Simulation summary

We ran DFT-PBE on HgTiN<sub>2</sub> (mercury titanium nitride) [P3m1, No. 156] and found that its lattice constant a is 3.430 Å, its lattice constant c is 5.770 Å, its density is 7.810 g/cm³, its mean distance to the nearest neighbour is 1.974 Å and its shortest distance between two atoms is 1.783 Å.

We ran DFT-PBEsol on neutral interstitial Al in aluminium arsenide [Imm2, No. 44] (biaxially strained by -1.6% in the (110) plane, cell of 32 atoms) and found that its largest shift of a host atom is 0.187 Å.

When a (110)-oriented surface of HfTi<sub>2</sub>CN<sub>2</sub> [I4/mmm, No. 139] (slab thickness = 8.8 Å) is calculated with RPBE (remark: doubtful: it includes the strain energy of another functional's geometry), the surface energy is 1.1 J/m2.

We ran AM05 on a (100)-oriented surface of LaPd<sub>2</sub>Sb<sub>2</sub> (lanthanum palladium antimonide) [P4/nmm, No. 129] (slab thickness = 7.0 Å) (remark: doubtful) and found that its density of states within about 0.2 eV of the Fermi level is 0.533 states/eV per atom.

We ran DFT (LDA) on a (110)-oriented surface of CoNi<sub>2</sub>Cu intermetallic [P4mm, No. 99] (slab thickness = 7.1 Å) (remark: doubtful: it includes the strain energy of another functional's geometry) and found that its surface energy is 3.1 J/m2.

We ran r²SCAN+SOC on a (111) slab of LaAc<sub>3</sub> intermetallic (≈9-Å-thick layer) and found that its work function is 3.0 eV.

When a (110)-oriented surface of CsCl-type AgLi [Pm-3m, No. 221] (slab thickness = 6.7 Å) is calculated with DFT-r2SCAN, the mean distance to the nearest neighbour is 2.656 Å, the distance between the film's outermost nuclei is 4.753 Å and the shortest distance between two atoms is 2.579 Å.

When a sheet of Zr2Sn2S4Te3Se is calculated with DFT-PBE (remark: doubtful: it includes the strain energy of another functional's geometry), the energy of mixing from ZrSnS2Se2 and ZrSnS2Te2 as such sheets is -4.779 meV/atom.